DFT results

formula, symmetry, case, functional, substitution energy E_sub [eV]
GaAl3PAs3, P3m1, "Sb substituting for P, 1 in 4", r²SCAN, 1.23
YMnGeO5, P-1, "In substituting for Ge, 1 in 4", r²SCAN, 1.67